Computed values

Within hybrid DFT (HSE06), a complex of silicon-site scandium and silicon-site magnesium in 4H-SiC (P63mc) (4H polytype, charge -1, spin 1, on the hexagonal site of Si and the quasi-cubic site of Si, about C1 symmetry, nucleus: Mg with 4 C at 2.06 to 2.14 Å, part of the defect, 2.09 Å from the atom with the most spin) (remark: the ground state is unsure) is found to have a ²⁵Mg nuclear quadrupole coupling constant of -14.3 MHz, a η of 0.82, an integrated spin magnetization in the atom's Voronoi volume of 0.073 electrons, a s-projected spin magnetization within the atom's PAW sphere of -0.004 electrons, a spin-up minus spin-down p occupation in the atom's PAW sphere of 0.024 electrons and a d-orbital spin population in the atom's PAW sphere of 0.011 electrons.
A complex of the magnesium vacancy and oxygen-site fluorine in MgO (charge 0, spin 1/2, about C4v symmetry, nucleus: Mg with 6 O at 2.04 to 2.15 Å, 2.15 Å from the atom with the most spin, mean of 4 alike) was studied in DD-PBE0 on HSE06 geometries (remark: HSE06, which gave the structure, may spread the hole too far), where its ²⁵Mg nuclear quadrupole coupling constant equals 3.94 MHz and its integrated spin magnetization in the atom's Voronoi volume equals -0.005 electrons.
Within r2SCAN on HSE06 geometries, a complex of a substitutional magnesium dopant and a substitutional arsenic dopant in cubic diamond (C) (charge 0, spin 1/2, about C3v symmetry, nucleus: Mg with 9 C at 1.82 to 2.19 Å and 1 As at 2.19 Å, part of the defect, 2.19 Å from the atom with the most spin) is found to have a ²⁵Mg nuclear quadrupole coupling constant of 19.5 MHz and an integrated spin magnetization in the atom's Voronoi volume of 0.041 electrons.
Ge on Al's site next to Mg on Al's site in α-Al2O3 (R-3c) (charge -1, spin 1/2, about C3 symmetry, nucleus: Mg with 6 O at 1.95 to 2.11 Å, part of the defect, 2.72 Å from the atom with the most spin) was studied in DD-PBE0 on HSE06 geometries (remark: this charge is never the stable one), where its ²⁵Mg nuclear quadrupole coupling constant equals 5.45 MHz and its integrated spin magnetization in the atom's Voronoi volume equals -0.001 electrons.
A complex of hafnium-site tungsten and hafnium-site magnesium in m-HfO2 (charge +1, spin 1/2, about C1 symmetry, nucleus: Mg with 7 O at 2.01 to 2.41 Å, part of the defect, 2.16 Å from the atom with the most spin) was studied in PBEsol on HSE06 geometries (remark: this charge is never the stable one), where its ²⁵Mg nuclear quadrupole coupling constant equals 4.51 MHz and its integrated spin magnetization in the atom's Voronoi volume equals -0.003 electrons.
Within hybrid DFT (HSE06), a complex of boron-site magnesium and boron-site magnesium in BN (F-43m) (charge 0, spin 1, about C2v symmetry, nucleus: Mg with 4 N at 1.81 to 1.86 Å, part of the defect, 1.86 Å from the atom with the most spin, mean of 2 alike) (remark: probably depends on the cell's size) is found to have a ²⁵Mg nuclear quadrupole coupling constant of 13.6 MHz, a η of 0.20, an integrated spin magnetization in the atom's Voronoi volume of 0.025 electrons, a s-projected spin magnetization within the atom's PAW sphere of -0.004 electrons, a spin-up minus spin-down p occupation in the atom's PAW sphere of 0.014 electrons and a d-orbital spin population in the atom's PAW sphere of 0.013 electrons.
Within PBEsol on HSE06 geometries, a complex of hafnium-site tungsten and hafnium-site magnesium in ordered Hf0.5Zr0.5O2 (Pc) (polar orthorhombic phase, Hf and Zr in alternate (001) planes, charge -2, spin 1, about C1 symmetry, nucleus: Mg with 6 O at 2.07 to 2.30 Å, part of the defect, 3.57 Å from the atom with the most spin) (remark: the sign means little, as η is near 1) is found to have a ²⁵Mg nuclear quadrupole coupling constant of -4.54 MHz.
Within PBEsol on HSE06 geometries, a complex of aluminum-site magnesium and aluminum-site hafnium in AlN (charge -1, spin 1/2, about Cs symmetry, nucleus: Mg with 4 N at 2.01 to 2.07 Å, part of the defect, 3.11 Å from the atom with the most spin) is found to have a ²⁵Mg nuclear quadrupole coupling constant of 5.54 MHz and an integrated spin magnetization in the atom's Voronoi volume of 0.001 electrons.
Mg on In's site next to Zr on In's site in bixbyite In2O3 (Ia-3) (charge +1, spin 1/2, on the In site with 6 O at a mean 2.18 Å and the In site with 6 O at a mean 2.19 Å, about C1 symmetry, nucleus: Mg with 6 O at 2.12 to 2.20 Å, part of the defect, 2.19 Å from the atom with the most spin) was studied in PBEsol on HSE06 geometries, where its ²⁵Mg nuclear quadrupole coupling constant equals 5.46 MHz and its integrated spin magnetization in the atom's Voronoi volume equals -0.003 electrons.
Within r2SCAN on HSE06 geometries, a complex of gallium-site magnesium and oxygen-site carbon in monoclinic Ga2O3 (charge 0, spin 1/2, on the O site with 3 Ga at a mean 1.91 Å and the Ga site with 6 O at a mean 2.00 Å, about C1 symmetry, nucleus: Mg with 5 O at 1.98 to 2.10 Å, part of the defect, 2.74 Å from the atom with the most spin) is found to have a ²⁵Mg nuclear quadrupole coupling constant of 13.4 MHz and an integrated spin magnetization in the atom's Voronoi volume of 0.029 electrons.
A complex of silicon-site magnesium and nitrogen-site carbon in beta-Si3N4 (charge 0, spin 1/2, on the N site with 3 Si at a mean 1.73 Å, about C1 symmetry, nucleus: Mg with 3 N at 1.90 to 1.92 Å and 1 C at 2.27 Å, part of the defect, 2.27 Å from the atom with the most spin) was studied in DD-PBE0 on HSE06 geometries, where its ²⁵Mg nuclear quadrupole coupling constant equals 23.9 MHz and its integrated spin magnetization in the atom's Voronoi volume equals 0.054 electrons.